[r2SCAN+rVV10] NaSr₄CuSb₂Te₂ (No. 59): crystallographic density Dx = 4.86 g/cc, energy relative to the most stable decomposition products = 58 meV atom⁻¹, cohesive energy = 3.68 eV atom⁻¹